Simulation summary

Within r2SCAN, Ca3SnTe4 in P4/mmm is found to have a magnetic moment of 0.00 μB per atom. Within r2SCAN, CLa16O72Si23 in Cm, #8 is found to have a magnetic moment of 0.00 μB per atom.